hafnium oxide (HfO2) in P4_2/nmc, (101) face, t_film = 8.8 Å
functional: HSE06
mean nearest-neighbor separation: 2.068 angstrom
vertical distance between the film's topmost and bottommost nuclei: 7.479 angstrom
minimum nearest-neighbour distance: 2.035 angstrom

Mn2BiTe in P-6m2, neutral H interstitial, 32-atom cell
functional: PBEsol+DMFT
largest paramagnetic-state d-shell local moment at long times: 3.397 Bohr magnetons
maximum equal-time d-shell moment: 3.559 Bohr magnetons

vanadium thallium fluoride (VTlF2) in R-3m, (11-20) face, t_film = 9.8 Å
functional: HSEsol
calculated E_g: 0.0 eV

LaYNiCu in F-43m, (110) surface, 9.8 Å film
functional: PET-OMat-S (machine-learned potential)
specific surface energy: 0.6 J/m²

Pt3Pd3S11Cl in C2/m, middle pair
functional: r2SCAN+D3(BJ)
shortest Cl···Cl pair distance d_min: 4.671 angstrom

CsKLiSb in P21/m
functional: PBEsol
heat of formation: -0.5 eV atom⁻¹

MgZr3Pt2PdIn2 in Amm2, (010) face, t_film = 13.1 Å
functional: r2SCAN
near-Fermi-level density of states (DOS, window half-width ≈ 0.2 eV): 0.769 states/eV per atom

intermetallic TaPd3 in P6_3/mmc, (0001) face, t_film = 11.5 Å
functional: r2SCAN+SOC
near-Fermi-level density of states (DOS, window half-width ≈ 0.2 eV): 0.491 states/eV per atom

hafnium tantalum germanide (Hf2TaGe2) in P4/mbm
functional: BLYP
near-Fermi-level density of states (DOS, window half-width ≈ 0.4 eV): 0.456 states/eV per atom

intermetallic BaMg2AuAg in I4mm, Sr incorporated on the Ba sublattice, on 1 of 5 sublattice sites
functional: r2SCAN+SOC
near-Fermi-level density of states (DOS, window half-width ≈ 0.4 eV): 0.489 states/eV per atom

HfCoNi4 in F-43m, Cu substituting for Ni, 1 in 16
functional: r2SCAN
near-Fermi-level density of states (DOS, window half-width ≈ 0.4 eV): 0.749 states/eV per atom
spin polarisation near the Fermi level: -36.83 %
net spin magnetisation per cell: 9.638 Bohr magnetons
largest on-site spin moment: 1.826 Bohr magnetons

intermetallic PdIn2 in I4/mcm
functional: HSE06
remark: doubtful: it includes the strain energy of another functional's geometry
heat of formation: -0.5 eV atom⁻¹